DFT results

Within r²SCAN, of the electrons alone, KBeBr3 (Immm) is found to have a n$_{max}$ − n$_{min}$ of 0.039 and a n of 1.681.

Within a calculation of masses (PBEsol's bands fitted to HSE06's, with spin-orbit coupling), ZrSe2S (P21/m) (carriers: electrons) is found to have a smallest principal electron effective mass (HSE06) of 0.10 m₀, a HSE06 electron effective mass along the heaviest direction of 2.67 m₀, a HSE06 electron DOS mass of 0.70 m₀, an assured electron density-of-states effective mass (HSE06) of 0.67 m₀, a HSE06 Fermi surface complexity factor for electrons of 4.1 and an assured electron complexity factor (HSE06) of 3.9.